At the r2SCAN meta-GGA level, NiAu2In4 (R-3m) (on the lattice of PdAu2In4) shows a lowest Γ-point phonon frequency excluding acoustic modes (imaginary reported as negative) of 49.32 cm⁻¹.